Simulation summary

Crystal & Case & Method & Volume per cation [Å³] & Axial ratio \\
\hline
layered hexagonal AlN alloyed with Sr and Hf (4.17% and 4.17% of the cation sublattice, respectively), flat layers imposed & fully relaxed Al$_{44}$Sr$_{2}$Hf$_{2}$N$_{48}$ supercell, one special quasi-random structure & r²SCAN+rVV10 & 20.55 & 1.267 \\